formula, space group, method, remark, result, experimental value
C8H16BrCoN4O5, "P21/m, No. 11", r2SCAN+rVV10, -, mean atomic volume 10 Å³ per atom, -
GdTlFr2F6, "Fm-3m, No. 225", r²SCAN, -, mean atomic volume 23 Å³ per atom, -
Zr13Ti2, P-1, r²SCAN, -, mean atomic volume 22 Å³ per atom, -
Sn2MgCa, "P4/mmm, No. 123", r²SCAN, -, formation energy -0.4 eV atom⁻¹, -
CH4N6, "P21/c, No. 14", r2SCAN+rVV10, -, formation energy 0.1 eV atom⁻¹, -
Ca5SrO6, "C2/m, No. 12", r²SCAN, -, bulk modulus divided by modulus of rigidity 1.47; longitudinal speed of sound 7.59 km s⁻¹; shear wave velocity 4.54 km s⁻¹; average sound velocity 5.02 km s⁻¹; Θ_D 615 K; theoretical minimum κ_L 1.6 W/m-K, -
Pd4AgTe, P21/m, r²SCAN, -, mean Bader charge on palladium atoms -0.12 e; mean Bader charge on silver atoms 0.14 e; mean Bader charge on tellurium atoms 0.35 e, -
CrGaPtO6, "P42nm, No. 102", r²SCAN, "metallic, and in good metals electrons carry most of the heat", bulk modulus divided by modulus of rigidity 2.34; longitudinal speed of sound 7.07 km s⁻¹; shear wave velocity 3.69 km s⁻¹; average sound velocity 4.13 km s⁻¹; Θ_D 570 K; theoretical minimum κ_L 1.7 W/m-K, -
C12H14Cl4N2O2U, "P-1, No. 2", r2SCAN+rVV10, -, modulus of rigidity (G) 6.0 GPa; tensile modulus 16.1 GPa; ν 0.35; mass per unit volume 2.38 g/cc; bulk modulus 15.7 GPa; universal anisotropy index A^U 7.7, -
xenotime YPO4, -, r2SCAN shifted to the HSE06 gap, -, long-wavelength refractive index 1.73; ion-clamped dielectric constant 2.98; index of refraction n for 589 nm light 1.74; zero-frequency electronic birefringence Δn(0) 0.073; 589 nm birefringence 0.076; Abbe value 72, "refractive index 1.72, size of the birefringence 0.096 (xenotime)"
Rb2MnSnBr6, Fm-3m, r2SCAN+U+rVV10, -, mean Bader charge on rubidium atoms 0.89 e; mean Bader charge on manganese atoms 1.34 e; mean Bader charge on tin atoms 1.22 e; mean Bader charge on bromine atoms -0.72 e, -
ZrTaGa2, Pnma, r²SCAN, -, calculated bandgap energy 0.0 eV, -
NiMgP, "P-62m, No. 189", r²SCAN, -, ω_p 3.80 eV; Fermi velocity v_F (rms) 4.02 ×10⁵ m/s; ρ·λ 15.0 ×10⁻¹⁶ Ω m²; minimum plasma frequency 2.87 eV; maximum Drude plasma frequency 5.18 eV; ρλ product along the best axis 8.77 ×10⁻¹⁶ Ω m², -
Sc3AgAu, Cmcm, r²SCAN, -, electric field gradient (EFG) V_zz at silver nuclei -3.52 ×10²¹ V/m²; silver electric field gradient (EFG) asymmetry parameter 0.01, -
PtAg2Tl2O6, "C2/m, No. 12", HSE, -, "calculated smallest direct band-gap energy E_g,dir 1.47 eV; bandgap calculated with spin–orbit coupling (SOC) 1.37 eV; calculated E_g^dir (with SOC) 1.46 eV", -
InRh3Ca2, "R-3m, No. 166", r²SCAN, -, C11 171 GPa; C12 75.0 GPa; C13 77.1 GPa; C33 195 GPa; C44 39.2 GPa; C14 13.0 GPa, -